First-principles data

HSE06 hybrid DFT gives PbCuSeF (space group P4/nmm) a formation energy of -1.1 eV/atom.
PET-OMat-S (machine-learned potential) predicts that PdNi5 (space group P-62m) has a lowest optical phonon at the zone centre (negative if imaginary) of 120.2 cm⁻¹.